DFT results

LDA gives the (110) surface of VW2GeSi5 in I4mm (9.0 Å film) an average DOS within approximately ±0.2 eV of the Fermi level of 0.637 states/eV per atom.